Simulation summary

Compound; Space group; System; Functional; Remark; Result
HfSiC2; P63mc; -; MACE-MPA-0 (machine-learned potential); doubtful: it relaxed to a cell whose proportions differ from the given one's by over 8%; atomic volume 13.0 A^3/atom
2H-CuInO2; -; applied [11-20]–[0001] shear of +3.6%; DFT-PBE; -; "strain energy 1.097 meV atom⁻¹; shear stress 0.680 GPa"